Computed values

| compound | symmetry | system | theory | remark | result |
|---|---|---|---|---|---|
| tetragonal ordered BaIn2.5Al1.5 | P-4m2 | (001)-plane biaxial strain: +1.5%, cell clamped out of plane | MACE-MPA-0 (machine-learned potential) | - | total energy per atom referenced to zero strain 3.057 meV atom⁻¹; ⟨σ∥⟩ (tension positive) 1.116 GPa |
| monoclinic ordered Cd0.8Hg0.2Te0.4Se0.6 | Cm | under biaxial strain of +1.5% in the (100) plane | GGA-PBEsol | - | total energy per atom referenced to zero strain 2.787 meV atom⁻¹; ⟨σ∥⟩ (tension positive) 1.079 GPa |
| triclinic Ag2GeS2Se2Sr | P1 | under biaxial strain of -2% in the (010) plane | r²SCAN | - | total energy per atom referenced to zero strain 3.628 meV atom⁻¹; ⟨σ∥⟩ (tension positive) -1.150 GPa |
| Ba2YNbO6 | Fm-3m | +1.6% biaxial strain in the (001) plane | r²SCAN | - | total energy per atom referenced to zero strain 7.083 meV atom⁻¹; ⟨σ∥⟩ (tension positive) 4.834 GPa |
| rhombohedral Ba2BiO6Ta | R-3 | applied [1-100]–[0001] shear of +2.4% | GGA-PBEsol | - | total energy per atom referenced to zero strain 0.473 meV atom⁻¹; shearing stress (τ) 0.865 GPa |
| ordered HfSe0.75Te1.25 | - | 2D sheet, -0.75% in-plane biaxial strain | r²SCAN | - | total energy per atom referenced to zero strain 1.374 meV atom⁻¹; average in-plane stress (tensile positive) -0.547 N/m |
| rock-salt YN | Fm-3m | +3.38% shear strain between [001] and [110] | WC | - | total energy per atom referenced to zero strain 6.583 meV atom⁻¹; shearing stress (τ) 4.333 GPa |
| half-Heusler YNiBi | F-43m | +2% biaxial strain in the (001) plane, other dimensions held | r²SCAN | - | total energy per atom referenced to zero strain 11.35 meV atom⁻¹; ⟨σ∥⟩ (tension positive) 3.977 GPa |
| orthorhombic CaCl8MgSr2 | Cmmm | under biaxial strain of -1% in the (100) plane | MACE-MPA-0 (machine-learned potential) | - | total energy per atom referenced to zero strain 1.218 meV atom⁻¹; ⟨σ∥⟩ (tension positive) -0.666 GPa |
| cubic Co2Np | Fd-3m | under biaxial strain of +0.75% in the (001) plane | LDA | doubtful | total energy per atom referenced to zero strain 1.080 meV atom⁻¹; ⟨σ∥⟩ (tension positive) 1.764 GPa |
| orthorhombic BiCa2CdP | Cmc2_1 | -2.25% [100] uniaxial strain | r²SCAN | - | total energy per atom referenced to zero strain 3.928 meV atom⁻¹; uniaxial stress (tension positive) -2.009 GPa |
| pseudobrookite O5Sc2Ti | - | (001)-plane biaxial strain: +2.4%, cell clamped out of plane | r²SCAN | - | total energy per atom referenced to zero strain 17.23 meV atom⁻¹; ⟨σ∥⟩ (tension positive) 9.027 GPa |
| orthorhombic Al5Co2Ni2Rh | Amm2 | (010)-plane biaxial strain: +1%, cell clamped out of plane | GGA-PBEsol | - | total energy per atom referenced to zero strain 3.229 meV atom⁻¹; ⟨σ∥⟩ (tension positive) 4.300 GPa |
| monoclinic Ga6InP4Sb3 | Cm | +1% [010] uniaxial strain | SevenNet-l3i5 (machine-learned potential) | - | total energy per atom referenced to zero strain 0.582 meV atom⁻¹; uniaxial stress (tension positive) 0.747 GPa |
| N-Nb2O5 | C2/m | -2.4% biaxial strain in the (001) plane | GGA-PBEsol | doubtful: the cell isn't fully relaxed | total energy per atom referenced to zero strain 19.91 meV atom⁻¹; ⟨σ∥⟩ (tension positive) -9.394 GPa |
| orthorhombic ordered Sn0.4Ge0.6Se | Immm | (001)-plane biaxial strain: +3%, cell clamped out of plane | GGA-PBEsol | - | total energy per atom referenced to zero strain 17.45 meV atom⁻¹; ⟨σ∥⟩ (tension positive) 3.847 GPa |
| scrutinyite (O2Pb) | - | -1.6% [001] uniaxial strain | optPBE-vdW | - | total energy per atom referenced to zero strain 1.406 meV atom⁻¹; uniaxial stress (tension positive) -1.774 GPa |
| monoclinic MoReSe6Ta | Cm | applied [001]–[010] shear of +2.25% | rev-vdW-DF2 | - | total energy per atom referenced to zero strain 1.318 meV atom⁻¹; shearing stress (τ) 0.902 GPa |
| TiCu2Ga5 | I4/mmm | -1% biaxial strain in the (001) plane | PET-OMAD-S (machine-learned potential) | - | total energy per atom referenced to zero strain 0.985 meV atom⁻¹; ⟨σ∥⟩ (tension positive) -0.868 GPa |
| MgCdZn4O6 | P3 | +3% biaxial strain in the (0001) plane | r²SCAN | - | total energy per atom referenced to zero strain 12.50 meV atom⁻¹; ⟨σ∥⟩ (tension positive) 5.203 GPa |
| BaCu2S2 | I4/mmm | +1.5% uniaxial strain along [110] | PET-MAD-S 1.6 (machine-learned potential) | - | total energy per atom referenced to zero strain 0.966 meV atom⁻¹; uniaxial stress (tension positive) 1.043 GPa |
| triclinic C6H2Ga2Cl2O4 | P-1 | uniaxially strained by +1.6% along [100], zero transverse strain | r2SCAN+D3(BJ) | - | total energy per atom referenced to zero strain 0.407 meV atom⁻¹; uniaxial stress (tension positive) 0.631 GPa |
| L12 Pd3Ti | Pm-3m | under biaxial strain of +2.4% in the (111) plane | LDA | - | total energy per atom referenced to zero strain 20.90 meV atom⁻¹; ⟨σ∥⟩ (tension positive) 9.311 GPa |
| monoclinic NiSe4W | P2/c | -1.5% [100] uniaxial strain | SevenNet-l3i5 (machine-learned potential) | - | total energy per atom referenced to zero strain 0.780 meV atom⁻¹; uniaxial stress (tension positive) -0.856 GPa |